chalcopyrite ZnSiAs₂ (space group I4̄2d), As on the Si site by HSE -> ε(1+/0) − E_v 1.15 eV, E_c − ε(1+/0) 0.61 eV, ε(0/1-) − E_v 1.54 eV, E_c − ε(0/1-) 0.23 eV
rhombohedral KAsF₆ (space group R3̄), (145̄0) surface plane, outermost layer F, subsurface F, F and KAs by r²SCAN -> E − E_VBM of occupied surface states 0.24 eV, directionally averaged tensile surface stress 0.2 N/m
triclinic Mg₄TiN₄ (space group P1̄), C substitutional on N, Wyckoff 2i, at 0.49 0.81 0.89 in direct coordinates by r²SCAN with HSE06 band edges -> ε(0/1-) − E_v 1.36 eV, E_c − ε(0/1-) 1.42 eV
triclinic ordered GeSe₀.₇₅S₀.₂₅ (space group P1̄), (1̄12) surface plane, outermost layer 2 Se, subsurface Se, from the bulk band edges by HSE -> electron affinity 3.99 eV
tetragonal GeP (space group I4mm) by r²SCAN -> formation energy 0.08 eV/atom [lab value: GeP (C2/m): formation enthalpy -21 kJ/mol (298.15 K)]
anti-K2NiF4-type Ca₄Bi₂O, interstitial Bi, optimal growth conditions for forming the defect by r²SCAN+rVV10 with HSE06 band edges -> defect formation enthalpy with the Fermi energy at midgap 2.75 eV
orthorhombic CsErCdTe₃ (space group Cmcm), F substitutional on Te, 8f site at (0, 0.38, 0.54) by r²SCAN+rVV10 with HSE06 band edges (remark: further charges may be stable) -> ZPL position for hole capture by a center of charge -1 1.24 eV, lattice reorganization energy λ (h⁺ capture, initial q = -1) 0.72 eV, mean phonon energy E_ph for capture of a hole by the -1 charge state 15 meV, Huang–Rhys factor (lower bound) for hole capture in the -1 charge state 47.4, classical energy barrier for hole capture by multiphonon emission at charge -1 0.09 eV, PL peak position for radiative hole capture by the -1 charge state 0.51 eV
monoclinic Ag₂Al₂Te₃Se (space group C2), Ag vacancy by HSE -> ε(0/1-) − E_v 0.06 eV, E_c − ε(0/1-) 2.00 eV
tetragonal U(P₂S₆)₂ (space group I4₁/a), (100) surface plane, outermost layer PS, subsurface S, from the bulk band edges by r²SCAN+rVV10 -> VBM depth below vacuum 6.02 eV
orthorhombic Rb₂PbO₃ (space group Pnma), Cl substitutional on O, multiplicity 4, Wyckoff letter c, fractional position 0.34, 0.25, 0.39 by r²SCAN with HSE06 band edges (remark: further charges may be stable) -> number of unpaired electrons (q = +1) 0.00, number of unpaired electrons (q = 0) 1
orthorhombic Si₂(CN₂)N₂ (space group Aea2), Mo in an interstitial position by r²SCAN with HSE06 band edges -> ε(0/1-) − E_v 3.73 eV, E_c − ε(0/1-) 2.04 eV, ε(3-/4-) − E_v 5.52 eV, E_c − ε(3-/4-) 0.26 eV
θ-Al2O3 (space group C2/m), Hf on Al's site next to interstitial H by HSE -> complex binding energy (Fermi energy at the valence band edge, energy cost of separating the pair) -0.55 eV, complex binding energy (Fermi energy at mid-gap, energy cost of separating the pair) -0.55 eV, complex binding energy (Fermi energy at the conduction band edge, energy cost of separating the pair) 0.10 eV, complex binding energy (neutral defects, energy cost of separating the pair) 3.66 eV
AlVO3 (space group P-1), (100) surface, ending in O over O and AlV by r²SCAN+U -> directionally averaged tensile surface stress 0.0 N/m
tetragonal GeS₂ (space group I4̄2d), electron self-trapping by r²SCAN -> polaron binding energy 0.43 eV, energy level below the conduction band minimum 1.48 eV, strain energy of the distorted lattice 1.05 eV, hopping barrier 0.30 eV
chalcopyrite BeSiAs₂ (space group I4̄2d), interstitial Si by r²SCAN with HSE06 band edges -> number of unpaired electrons (q = +2) 0.00, number of unpaired electrons (q = 0) 0.00, number of unpaired electrons (q = -1) 1
monoclinic CaGa₄O₇ (space group C2/c), neutral Ca vacancy, in the calcium-rich limit by r²SCAN -> energy of formation 11.59 eV
tetragonal ThRhSi₃ (space group I4mm), (100) surface plane, outermost layer ThRhSi₃, subsurface ThRhSi₃ by r²SCAN -> surface relaxation Δz of the outer Si atoms (relative to the slab center, outward positive) 0.03 Å, surface relaxation Δz of the outer Th atoms (relative to the slab center, outward positive) -0.21 Å, surface relaxation Δz of the outer Rh atoms (relative to the slab center, outward positive) -0.14 Å
orthorhombic ordered In₀.₅Al₀.₅N (space group Pmc2₁), (010) surface plane, outermost layer InN, subsurface Al, from the bulk band edges by HSE -> VBM depth below vacuum 5.86 eV
tungstenite (WS₂) (space group P6₃/mmc), neutral W vacancy, in the tungsten-rich limit by r²SCAN+rVV10 -> formation energy before geometry optimization 7.06 eV, change in total magnetization 0.0 Bohr magnetons
tetragonal AgCd₂AlO₄ (space group I4̄2m), (110) surface plane, outermost layer O, subsurface 2 Cd, from the bulk band edges by r²SCAN -> electron affinity 5.29 eV
zinc-blende BeS (space group F4̄3m), P substitutional on S by r²SCAN with HSE06 band edges -> number of unpaired electrons (q = +1) 0.00, number of unpaired electrons (q = 0) 1, number of unpaired electrons (q = -1) 0.00
orthorhombic RbCu₂VS₄ (space group Ama2), vanadium on the Cu site, Wyckoff 4b, (x, y, z) = (0.25, 0.4, 0.25) by r²SCAN with HSE06 band edges (remark: further charges may be stable) -> ZPL position for hole capture by a center of charge -1 1.79 eV, lattice reorganization energy λ (h⁺ capture, initial q = -1) 0.18 eV, PL peak position for radiative hole capture by the -1 charge state 1.61 eV, FWHM at 300 K of the luminescence from hole capture by a centre of charge -1 0.23 eV
AlN, complex of a Mg substitutional on Al and a Zn substitutional on Al by HSE -> ε(1+/0) − E_v 0.17 eV, E_c − ε(1+/0) 5.43 eV, ε(0/1-) − E_v 0.60 eV, E_c − ε(0/1-) 5.00 eV, ε(1-/2-) − E_v 1.73 eV, E_c − ε(1-/2-) 3.87 eV
trigonal CsTa₃O₆(SeO₃)₂ (space group P3̄m1), C substitutional on O, Wyckoff 6i, at 0.49 0.51 0.82 in direct coordinates by DD-RSH-CAM (remark: further charges may be stable) -> ε(4+/2+) − E_v 3.58 eV, E_c − ε(4+/2+) 2.19 eV, ε(2+/2-) − E_v 4.51 eV, E_c − ε(2+/2-) 1.27 eV
monoclinic Ba₂Cu₂HfSe₅ (space group C2/m), (101̄) surface plane, outermost layer Cu, subsurface Se by r²SCAN+rVV10 -> surface energy σ 0.43 J/m^2
double perovskite NaPr₂IrO₆, (010) surface plane, outermost layer O, subsurface O and Pr, from the bulk band edges by r²SCAN (remark: 4f levels left out) -> VBM depth below vacuum 4.43 eV
LiAlGe (space group F-43m), Li on Al's site by DD-RSH-CAM -> ε(0/1-) − E_v 0.02 eV, E_c − ε(0/1-) 0.34 eV, ε(1-/2-) − E_v 0.08 eV, E_c − ε(1-/2-) 0.28 eV
Zn(AlₓGa₁₋ₓ)₂O₄ (x = 0.75) (space group Fd3̄m), chemically disordered alloy by HSE -> calculated band gap with SOC 5.56 eV, calculated band gap bowing parameter 0.48 eV
L12 CrPt₃ (space group Pm3̄m), dilute solid solution of copper by r²SCAN (remark: it replaces Cr) -> enthalpy of solution at saturation 0.05 eV, solute-induced volume change -1.9 Å³ per solute atom
orthorhombic RbGd₂CuS₄ (space group Cmcm), (100) surface plane, outermost layer RbGd₂CuS₄, subsurface RbGd₂CuS₄ by r²SCAN -> calculated surface bandgap E_g 1.14 eV
CuₓAg₁₋ₓAlSe₂ (x = 0.5) (space group I4̄2d), chemically disordered alloy by r²SCAN -> average nearest-neighbor distance d(Cu–Se) 2.44 Å, average nearest-neighbor distance d(Ag–Se) 2.63 Å
rhombohedral Ba₇Zr(BO₃)₆ (space group R3̄), N substitutional on O, 18f site at (0.04, 0.15, 0.38) by HSE -> ε(1+/0) − E_v 0.83 eV, E_c − ε(1+/0) 4.91 eV, ε(0/1-) − E_v 2.08 eV, E_c − ε(0/1-) 3.66 eV